Computed values

## tetragonal Cd2Zr (I4/mmm)
LDA+SOC results
density of electronic states g(E) within roughly 0.2 eV on either side of the Fermi level: 0.606 states/eV per atom
average Fermi velocity: 5.639 10⁵ m/s

## trigonal Cd3SeTe2 (P-3m1)
PBEsol results
density of electronic states g(E) within roughly 0.2 eV on either side of the Fermi level: 0.348 states/eV per atom

## rhombohedral AlAgOSe (R3m)
PBE results
density of electronic states g(E) within roughly 0.2 eV on either side of the Fermi level: 0.287 states/eV per atom
average Fermi velocity: 8.496 10⁵ m/s

## Fe3Cu5 (P4mm)
PBEsol results
density of electronic states g(E) within roughly 0.2 eV on either side of the Fermi level: 0.679 states/eV per atom
DOS spin polarization near EF: -43.01 %
maximum local spin moment: 2.464 Bohr magnetons

## hexagonal zinc germanium nitride (ZnGeN2) (P-6m2)
PBE+D3(BJ) results
density of electronic states g(E) within roughly 0.2 eV on either side of the Fermi level: 0.387 states/eV per atom
average Fermi velocity: 3.182 10⁵ m/s

## Lu (P63/mmc)
PBE results
density of electronic states g(E) within roughly 0.2 eV on either side of the Fermi level: 1.733 states/eV per atom
average Fermi velocity: 2.903 10⁵ m/s

## tetragonal TiCoLa2O6 (P4/mmm)
vdW-DF results
density of electronic states g(E) within roughly 0.2 eV on either side of the Fermi level: 0.144 states/eV per atom
DOS spin polarization near EF: 18.08 %

## AgBGe (P63/mmc)
LAK results
density of electronic states g(E) within roughly 0.2 eV on either side of the Fermi level: 0.145 states/eV per atom